Simulation summary

| formula | system | functional | remark | ²⁷Al quadrupolar coupling constant [MHz] | electric field gradient asymmetry parameter | ∫(ρ↑ − ρ↓) dV over the atom's Voronoi cell [electrons] | atomic s spin population ρs (PAW sphere) [electrons] | local p-channel spin population (PAW-sphere projection) [electrons] | integrated d spin density inside the atomic PAW sphere [electrons] |
|---|---|---|---|---|---|---|---|---|---|
| sapphire (Al₂O₃) | carbon interstitial (Cᵢ), charge +1, spin 1/2, about C1 symmetry, nucleus: Al with 6 O at 1.82 to 2.11 Å, 2.77 Å from the atom with the most spin | HSE06 hybrid DFT | this charge is never the stable one | 5.24 | 0.74 | 0.007 | 0.003 | 0.002 | 0.001 |